Calculated properties

| crystal | space group | system | theory | remark | weakest principal silicon-29 hyperfine coupling [MHz] | median-magnitude eigenvalue of A(²⁹Si) [MHz] | largest-magnitude principal value of the ²⁹Si hyperfine tensor [MHz] |
|---|---|---|---|---|---|---|---|
| zircon-type O4SiZr | - | pair made of Y at the Zr position and Y at the Zr position, charge -1, spin 1/2, about Cs symmetry, nucleus: Si with 4 O at 1.58 to 1.68 Å, 1.68 Å from the atom with the most spin | HSE | the isotropic part lacks core polarization | 27.0 | 29.2 | 31.4 |
| beta-N4Si3 | P63/m | pair made of Hf at the Si position and a Si antisite on the N site, charge 0, spin 1/2, on the N site with 3 Si at a mean 1.74 Å, about C1 symmetry, nucleus: Si with 1 N at 2.03 Å and 2 Si at 2.34 to 2.35 Å, part of the defect and with the most spin | HSE | the isotropic part lacks core polarization | -31.7 | -40.7 | -210 |
| Si-I | - | pair made of substitutional Te and a F interstitial defect, charge 0, spin 1/2, about C3v symmetry, nucleus: Si with 3 Si at 2.34 Å and 1 Te at 2.61 Å, with the most spin, mean of 3 alike | HSE | the cell is far too small for this state; sensitive to the k-mesh; the isotropic part lacks core polarization | -1.35 | -1.55 | -20.0 |